crystal & case & method & remark & result \\
\hline
amorphous InGaZnO4 with 6.9 OH per nm² & band of the Ga-O stretch of OH bonded to Ga and Hf (one mode per cell) at the reacting site after the step O-H* + HfCl4 → O-HfCl3* + HCl, 1.2 nm² cell & r2SCAN+rVV10 & one small patch, and a learned potential made the glass; the product may have lower forms & mean internuclear distance r of the bonds taking part in the stretch 1.920 Å; longitudinal Cartesian force constant between the bonded atoms 8.9 eV/Å² \\
(101) surface of α-cristobalite SiO$_2$ with 4.9 Q³ silanols/nm² & band of the Si-O stretch of O bonded to Si and Y (the lower in wavenumber of 2 such; one mode per cell) at the reacting site before the step Y-O-H* + HfCl4 → Y-O-HfCl3* + HCl (earlier: YCp3 binds at O-H and loses Cp as CpH, then H2O replaces the grafted group's Cp with OH, releasing CpH (twice)), slab model with a cell area of 1.6 nm² & rev-vdW-DF2 & one OH had gained or lost an atom beforehand, which the equation doesn't show & mean internuclear distance r of the bonds taking part in the stretch 1.599 Å \\